Simulation summary

At the Boltzmann equation in r2SCAN+U, with O's mass set to 8 level, double perovskite Ba2MnWO6 (Fm-3m) (temperature: 300, mass of: O, mass: 8.0) (remark: without scattering by spins) shows a κ_lat,b(300 K) from r²SCAN+U BTE calculations with the mass of one atomic species changed of 4.72 W/(m K) and a c-axis lattice thermal conductivity at 300 K from the Boltzmann transport equation in r2SCAN+U with the atomic mass of one element modified of 4.72 W/(m K).
At the Boltzmann equation in r2SCAN+U+rVV10, with Ge's mass set to 28.1 level, spinel nickel germanate (temperature: 300, mass of: Ge, mass: 28.1) (remark: without scattering by spins) shows a κ_lat,b(300 K) from r²SCAN+U BTE calculations with the mass of one atomic species changed of 36.47 W/(m K) and a c-axis lattice thermal conductivity at 300 K from the Boltzmann transport equation in r2SCAN+U with the atomic mass of one element modified of 36.47 W/(m K).
According to Boltzmann equation in r2SCAN+U, with O's mass set to 51, VO (Pmmn) (temperature: 300, mass of: O, mass: 51.0) (remark: without scattering by spins) has a κ_lat,b(300 K) from r²SCAN+U BTE calculations with the mass of one atomic species changed of 60.37 W/(m K) and a c-axis lattice thermal conductivity at 300 K from the Boltzmann transport equation in r2SCAN+U with the atomic mass of one element modified of 59.61 W/(m K).
According to Boltzmann equation in r2SCAN+U, with Mg's mass set to 58.7, MgNiO2 (P4/mmm) (temperature: 300, grain: 20, mass of: Mg, mass: 58.7) (remark: without scattering by spins) has a κ_lat,b(300 K) from r²SCAN+U BTE calculations with the mass of one atomic species changed of 39.65 W/(m K), a c-axis lattice thermal conductivity at 300 K from the Boltzmann transport equation in r2SCAN+U with the atomic mass of one element modified of 35.47 W/(m K) and a directionally averaged κ_L (300 K, 20 nm grains, r²SCAN+U phonon BTE, one element's mass modified) of 8.76 W/(m K).
According to Boltzmann equation in r2SCAN+U, with H's mass set to 16, MoO₂H (Pmn2₁, #31) (temperature: 300, mass of: H, mass: 16.0) (remark: without scattering by spins) has a κ_lat,b(300 K) from r²SCAN+U BTE calculations with the mass of one atomic species changed of 24.97 W/(m K) and a c-axis lattice thermal conductivity at 300 K from the Boltzmann transport equation in r2SCAN+U with the atomic mass of one element modified of 28.33 W/(m K).
According to Boltzmann equation in r2SCAN+U, with Ni's mass set to 24.3, Ni₂Ge₃O₈ (R-3m, #166) (temperature: 300, mass of: Ni, mass: 24.3) (remark: without scattering by spins) has a κ_lat,b(300 K) from r²SCAN+U BTE calculations with the mass of one atomic species changed of 20.07 W/(m K) and a c-axis lattice thermal conductivity at 300 K from the Boltzmann transport equation in r2SCAN+U with the atomic mass of one element modified of 8.15 W/(m K).
At the Boltzmann equation in r2SCAN+U, with Cr's mass set to 27 level, V₂TiCr₂O₁₀ (P2₁/c, #14) (temperature: 300, mass of: Cr, mass: 27.0) (remark: without scattering by spins) shows a κ_lat,b(300 K) from r²SCAN+U BTE calculations with the mass of one atomic species changed of 14.30 W/(m K) and a c-axis lattice thermal conductivity at 300 K from the Boltzmann transport equation in r2SCAN+U with the atomic mass of one element modified of 8.67 W/(m K).
According to Boltzmann equation in r2SCAN+U, with Al's mass set to 52, AlCr(BO3)2 (R-3) (temperature: 300, grain: 20, mass of: Al, mass: 52.0) (remark: without scattering by spins) has a κ_lat,b(300 K) from r²SCAN+U BTE calculations with the mass of one atomic species changed of 36.36 W/(m K), a c-axis lattice thermal conductivity at 300 K from the Boltzmann transport equation in r2SCAN+U with the atomic mass of one element modified of 31.83 W/(m K) and a directionally averaged κ_L (300 K, 20 nm grains, r²SCAN+U phonon BTE, one element's mass modified) of 10.56 W/(m K).